DFT results

r2SCAN+rVV10 gives a Cl atom (bonded to Ir of the surface) of adsorbed atomic Cl on Ir(111) with one fcc-bound O atom per four top-layer Ir atoms (2×2 periodicity) (surface coverage 0.98 nm⁻²) a bond length Cl-Ir (to the surface) of 2.29 Å and a height above the adsorbate-free surface's top heavy atom of 1.1 Å.